DFT results

Formula  Case  Method  Hirshfeld charge per As atom [e]  Hirshfeld atomic spin population of each As
gaseous As2⁺  doublet, cation of: diarsenic  ωB97X-D3(BJ)  0.50  0.50